Sr2InSn4 (#11)
functional: r²SCAN
formation enthalpy: -0.45 eV per atom